PBEsol on r2SCAN+rVV10 geometries predicts that a free-standing (100) slab of polar orthorhombic (Pca21) Hf0.5Zr0.5O2 with 6 cation layers (polarization along c, layer-ordered Hf/Zr, 1×2 surface cell, clean faces, 1 Ba on Hf sites and 1 O vacancy per 51 Å², dopants in the surface cation layer on the side whose vacuum level was lower in the undoped film) (remark: the same calculation in r2SCAN+rVV10 missed its lab check) has a segregation energy from the film's middle (negative if favorable) of -2.573 eV per Ba.

one-shot HSE06 on r2SCAN+rVV10 orbitals and geometries gives a freestanding (-111)-oriented monoclinic ZrO2 (P21/c) thin film with a thickness of 6 cation layers (barium doping in the second cation plane, 1 Ba in place of Zr plus 1 O vacancy per 44 Å², bare surfaces) (remark: the same calculation in r2SCAN+rVV10 missed its lab check) a segregation energy from the film's middle (negative if favorable) of -0.270 eV per Ba.